First-principles data

formula, space group, system, method, remark, result, measured
CaF2, Pnma, -, DFT-r2SCAN, -, shear modulus (Hill average) 36.37 GPa; Young's modulus (Hill average) 95.86 GPa; energy relative to the fluorite structure 35.62 meV/atom; Poisson's ratio (Hill average) 0.318; longitudinal speed of sound in a polycrystal 6.234 km/s, "CaF2 (Fm-3m): Young's modulus = 111 GPa (polycrystal, conventional grain size); CaF2 (cubic, Fm-3m): shear modulus = 42 GPa (polycrystal, 293 K); CaF2 (fluorite, Fm-3m): Poisson's ratio = 0.284 (298 K, Hill average of single-crystal constants, pulse ultrasonic), longitudinal speed of sound = 6.655 km/s (298 K, Hill average of single-crystal constants, pulse ultrasonic)"
La6AsP3Se2, C2, -, HISS+SOC, -, volume 28.1 Å³/atom, -
15R-SiC, R3m, biaxially strained by -0.8% in the (11-20) plane, DFT-HSE06, -, lowest optical phonon at the zone centre (negative if imaginary) 169.2 cm⁻¹, -
B4AlSb3As2, Imm2, under uniaxial strain of +2.25% in the [001] direction, PET-MAD-S 1.6 (machine-learned potential), without LO-TO splitting, highest zone-center phonon 625 cm-1, -
Ba2MgSeO6, Fm-3m, -, PET-OMAD-S (machine-learned potential), without LO-TO splitting, highest zone-center phonon 671 cm-1, -
AlSiSe, R-3m, -, rVV10, without LO-TO splitting, highest zone-center phonon 481 cm-1, -
ordered AlAs0.4P0.6, R3m, -, DFT-r2SCAN, -, volume 21.5 Å³/atom, -
potassium lanthanum niobium oxide (KLa2NbO6), C2/m, biaxially strained by +3% in the (010) plane, r²SCAN+D3(BJ), -, volume 16.3 Å³/atom, -